gas-phase reaction Y(NEt2)3 + NH3 → Y(NH2)(NEt2)2 + HNEt2
functional: CCSD(T)//PBE0-D3(BJ)
remark: not checked against measurements
reaction enthalpy at 298 K: 12.0 kJ/mol